Calculated properties

DFT (r2SCAN) run on orthorhombic YbCmS₃ (space group Cmcm) finished: N(E_F) with SOC = 0.49 per eV per atom
DFT (r2SCAN) run on rhombohedral ScHfPTe (space group R3m) finished: N(E_F) with SOC = 0.12 per eV per atom